Calculated properties

Rb2Mn2US6 [C2/m, No. 12] by r2SCAN+rVV10 → field gradient Vzz (Rb) -8.36 ×10²¹ V/m², field gradient's asymmetry (Rb) 0.14, quadrupole coupling size (Rb) 27.0 MHz, highest NQR line (Rb) 13.5 MHz, field gradient Vzz (Mn) 0.83 ×10²¹ V/m², field gradient's asymmetry (Mn) 0.79
BaIBr [Pnma] by r2SCAN+rVV10 → mean electron effective mass 0.54 m_e
RbK2CeI6 [R3, No. 146] by r2SCAN+U → sizes of spin moments (with spin-orbit coupling, Ce) 1.02 μB, net spin moment (with spin-orbit coupling) 0.99 μB per formula unit
In2Zr3OF12 [R-3m] by r²SCAN → electron density of states mass 21 m_e, effective density of conduction states at 300 K 2.4e+21 per cm³, distance to the next conduction band 0.00 eV, hole mass 4.7 m_e, hole density of states mass 8.9 m_e, effective density of valence states at 300 K 6.7e+20 per cm³
ScTi2Te4 [C2/m, No. 12] by r2SCAN+rVV10 → electrons per atom (filled shells, Sc 3d) 1.8, band centre from the Fermi level (filled shells, Sc 3d) -3.09 eV, electrons per atom (filled shells, Ti 3d) 2.9, band centre from the Fermi level (filled shells, Ti 3d) -2.06 eV, electrons per atom (filled shells, Te 5s) 1.8, band centre from the Fermi level (filled shells, Te 5s) -11.88 eV
MgZr2Rh3 [Cmmm] by r²SCAN → nearest neighbours (Zr–Rh) 2.73 Å, nearest neighbours (Mg–Rh) 2.80 Å
Ag12SnTe7 [R-3] by r2SCAN+rVV10 → mean Bader basin volume (Ag) 19.8 Å³, mean Bader basin volume (Sn) 25.0 Å³, mean Bader basin volume (Te) 31.7 Å³
Y4ZrCu5 [P4/mmm] by r²SCAN → field gradient Vzz (Zr) 6.90 ×10²¹ V/m², field gradient's asymmetry (Zr) 0.00, quadrupole coupling size (Zr) 29.4 MHz, highest NQR line (Zr) 8.81 MHz
Sr2Ir2Al [C2/c, No. 15] by r²SCAN → states at the Fermi level 0.41 per eV per atom
BaMgIn6 [P4/mmm, No. 123] by r²SCAN → plasma frequency 4.38 eV, rms Fermi velocity 8.46 ×10⁵ m/s, resistivity times mean free path 23.2 ×10⁻¹⁶ Ω m², lowest plasma frequency 3.20 eV, highest plasma frequency 4.87 eV, resistivity times mean free path along best axis 19.5 ×10⁻¹⁶ Ω m²
MnRu5Ga6 [Immm, No. 71] by r²SCAN → states at the Fermi level per eV per atom of its element (Mn 3d) 0.28, states at the Fermi level per eV per atom of its element (Ru 4d) 0.41, states at the Fermi level per eV per atom of its element (Ga 4s) 0.009, states at the Fermi level per eV per atom of its element (Ga 4p) 0.10
Y2Au2Sn [P4_2/mnm, No. 136] by r²SCAN → mean Bader basin volume (Y) 15.5 Å³, mean Bader basin volume (Au) 27.8 Å³, mean Bader basin volume (Sn) 30.2 Å³
Mg5VCl12 [C2/m, No. 12] by HSE → calculated band gap 4.74 eV
MgZn2Ga2 [I4/mmm, No. 139] by r²SCAN → states at the Fermi level 0.23 per eV per atom
YCu4 [I4/mmm, No. 139] by r²SCAN → interband ε2 (3 eV) 9.2, interband ε2 (5 eV) 6.7
Y2PtGeSi [C2/m, No. 12] by r²SCAN → mean Bader basin volume (Y) 15.7 Å³, mean Bader basin volume (Pt) 25.6 Å³, mean Bader basin volume (Ge) 27.3 Å³, mean Bader basin volume (Si) 17.4 Å³